DFT results

rev-vdW-DF2//r2SCAN+rVV10 gives the reaction 1/2 Br2(g) → Br(surface) on bare Ir(111) following bromine adsorption, 11.8 × 10¹⁴ cm⁻² Br added (0.76 nm² cell) (remark: r2SCAN+rVV10 missed its lab check; a rebuilt layer, which a real surface needn't reach) a mean ΔE_rxn from zero up to this coverage of -1.09 eV and a mean reaction energy between 7.9 nm⁻² and this coverage of -0.31 eV.

binary-encounter-Bethe (BEB) theory on Hartree-Fock orbitals with an ωB97M-V threshold predicts that gaseous N2F2 (name: difluorodiazene) (remark: not checked against measurements) has an electron energy at the ionization cross section maximum of 116 eV.

HISS gives a dangling bond on an As atom bonded to two Ga and one Al, close to the interface of As-terminated GaAs(001) with Al2O3 (1.0 Å into the GaAs from interface 2, the lower As-terminated (001) face of GaAs against Al2O3) (remark: one site in one model; shallow levels aren't counted) a most stable defect charge state with the Fermi energy at the valence-band maximum of GaAs of 1 e and a stable charge q at the GaAs conduction-band edge Fermi level position of -1 e.

HSE06 on r2SCAN geometries gives an O atom (bonded to 1 In, 1 Ga and 1 Zn; 3.79 Å from the defect) at an O vacancy holding one H (charge +1; as H on metal; the missing O was bonded to 4 In; nearest metals In at 2.0 Å, In at 2.1 Å, In at 2.2 Å, In at 2.8 Å and In at 3.7 Å) in amorphous 4:1:1 indium-gallium-zinc oxide (remark: such values missed their lab check; a learned potential made the glass) a C_Q(¹⁷O) of 4.72 MHz.